1. baddeleyite (zirconia), Ta(Zr)-Mg(Zr) complex, charge 0, spin 1/2, about C1 symmetry, nucleus: Zr with 7 O at 2.06 to 2.26 Å, 2.26 Å from the atom with the most spin: r²SCAN on HSE06 geometries (remark: this charge is never the stable one; the isotropic part lacks core polarization; in a test radical the isotropic part was over 25% off the all-electron value) ⁹¹Zr anisotropic hyperfine coupling constant b (A∥ = a + 2b) 0.37 MHz
2. a-Ga-Zn-O (cation ratio Ga:Zn = 2:1), Ga atom (neighbours O at 1.83, 1.83, 1.83 and 1.89 Å; nearest metal Zn at 2.73 Å; 3.57 Å from the defect) at interstitial H (charge +1; as a hydroxyl; nearest metals Ga at 2.2 Å, Ga at 2.4 Å, Ga at 2.6 Å, Ga at 3.1 Å and Zn at 3.3 Å): LAK on r²SCAN geometries (remark: such values missed their lab check; a learned potential made the glass) ⁷¹Ga quadrupole coupling constant (C_Q) 21.1 MHz, EFG tensor asymmetry 0.57
3. Si₃H₈* → SiH₃SiHSiH₃* + H* on Si-terminated C54-TiSi₂(111) with preadsorbed N(CH₃)₂ at 3.7 nm⁻², 1.36 nm² cell: harmonic transition-state theory on optB88-vdW//rev-vdW-DF2 (remark: the same calculation in rev-vdW-DF2 missed its lab check on clean surfaces' barriers; the layer rearranges into a higher form than its reference, and a lower one may exist; any barrier to entering the layer is left out) base-10 logarithm of the reaction probability per incident gas molecule at 300 °C, if not blocked by the layer -6.2
4. a-InGaZnO (In:Ga:Zn = 4:1:1), O atom (bonded to 2 In, 1 Ga and 1 Zn; 2.81 Å from the defect) at interstitial H (charge -1; as H on metal; nearest metals Zn at 1.6 Å, In at 2.4 Å, Ga at 2.9 Å, In at 3.0 Å and In at 3.0 Å): HSE06 on r²SCAN geometries (remark: such values missed their lab check; a learned potential made the glass; usually not the lowest form at this charge; the sign means little, as η is near 1) ¹⁷O quadrupole coupling constant (C_Q) 2.88 MHz
5. formation of H₂O and AlCl₂(OSbH₂)(H₂O) from H₂O₂ and AlCl₂(SbH₂)(H₂O) in aqueous solution, undissociated molecules at 1 mol/L in pure water, no explicit solvent: DLPNO-CCSD(T)/CBS//B3LYP-D4 plus ωB97M-V/SMD solvation (remark: checked against only a few measurements) reaction Gibbs energy Δ_rG at 25 °C -447.5 kJ mol⁻¹
6. a-In-Zn-O (cation ratio In:Zn = 2:1), O atom (bonded to 4 In; 3.23 Å from the defect) at interstitial H (charge -1; as a hydroxyl; nearest metals Zn at 2.4 Å, In at 2.6 Å, In at 2.7 Å, Zn at 2.8 Å and In at 2.9 Å): r2SCAN (remark: not checked against measurements; a learned potential made the glass; it may ionize in a larger cell; metals trap two of the electrons, and in HSE06 such forms are almost never as stable as charge +1; includes a lasting rearrangement of the glass; without the cell's charged background, about 0.2 eV higher per unit of positive charge; with the core hole its sign may differ) initial-state O 1s core-level binding energy shift relative to the O average in the defect-free film 0.34 eV, initial-state ΔBE(O 1s) vs. the same atom without the defect 0.23 eV
7. copper (Cu) (space group Fm-3m), ordered alloy with lanthanum at a site fraction x = 1/16 on the copper sublattice, neutral Cu15La cell of symmetry Im-3m, in tension along [110], other stresses relaxed: r2SCAN stored elastic energy at 1% elongation 0.2 meV atom⁻¹, stored elastic energy at 2.5% elongation 1.3 meV atom⁻¹, stored elastic energy at 3.8% elongation 2.6 meV atom⁻¹, stored elastic energy at 4.4% elongation 3.3 meV atom⁻¹, stored elastic energy at 5% elongation 4.0 meV atom⁻¹, stored elastic energy at 5.6% elongation 4.8 meV atom⁻¹
8. interstitial O near the interface of HfO2/SiO2 on Si(001), 1.9 Å into the amorphous HfO2 from interface 2, the first interface of SiO2 with HfO2, bonded to 2 Hf + 1 O at charge 0, bonded to 3 Hf at charge -2: HSE06 (remark: one site in one model; shallow levels aren't counted) q for all E_F within the Si band gap -2 e
9. single Sr atom on freestanding 1H-WS₂ monolayer with two adjacent S vacancies in the top S layer, where it lands from below: r²SCAN+rVV10 (remark: this method missed its lab check) z coordinate relative to the sheet's mid-plane -2.74 Å
10. α-Ga₂O₃:Nb (R-3c) with Nb_Ga on 3.12% of Ga sites, 1.3×10²¹ cm⁻³, periodic array of neutral dopants, at the undoped r2SCAN lattice, no spin-orbit coupling: HSE06 on r²SCAN geometries (remark: not checked against measurements) mean energy of the second-lowest minority-spin Nb d level in the conduction band above the valence band edge 7.69 eV, lower edge of the second-lowest minority-spin Nb d band in the conduction band relative to the VBM 7.63 eV, upper edge of the second-lowest spin-minority Nb d level lying in the CB, above E_VBM 7.73 eV, electron occupancy of the next-to-lowest minority-spin Nb d level lying in the conduction band 0.0 %, Nb character of the second-lowest minority-spin Nb-d level in the CB 62 %
11. (001) facet of SnF₄, ligand transfer F* + Hhfac → hfac* + HF, which hands hfac to a top Sn atom (originally bonded to 6 F), 1.65 nm² cell: RPBE//r²SCAN+rVV10 (remark: r2SCAN+rVV10 missed its lab check on barriers; a higher saddle may lie on the way) forward activation barrier starting from the adsorbed reactant 0.90 eV, ΔE_TS (relative to the separated reactants) 1.17 eV, reverse barrier height referenced to the adsorbed products -0.01 eV
12. c-boron nitride, V(N)-C(N) complex, charge -1, spin 1/2, about Cs symmetry, nucleus: N with 4 B at 1.53 to 1.58 Å, 4.01 Å from the atom with the most spin, mean of 2 alike: HSE06 isotropic hyperfine parameter A_iso of ¹⁴N 9.64 MHz, ¹⁴N dipolar HFCC A_dip (A∥ = A_iso + 2A_dip) 1.05 MHz, e²Qq/h (¹⁴N) 0.33 MHz, asymmetry parameter of the electric-field-gradient (EFG) tensor 0.68, net spin within the atom's Voronoi cell 0.019 electrons, spin-up minus spin-down s occupation in the atom's PAW sphere 0.003 electrons